Computed values

Crystal & Functional & Remark & ΔE_rxn (species adsorbed separately) [eV] \\
\hline
reaction Ru(C2H5)Cp(CO)2* + O* → Ru(CH3CH)Cp(CO)2* + OH* on Ru(0001) & optB88-vdW//rev-vdW-DF2 & this method puts whole depositions too far uphill & 0.22 \\
loss of one H atom from adsorbed CH₃NH to the Mo(110) surface, leaving CH₃N* and H* & rev-vdW-DF2 & not checked against measurements & -1.03 \\